Computed values

formula, theory, remark, energy of the segregated solute minus that at its most stable site in bulk Rh [eV]
W diffusion along the Σ5(210)[001] STGB in fcc Rh, r2SCAN meta-GGA, this method missed its lab check, -0.06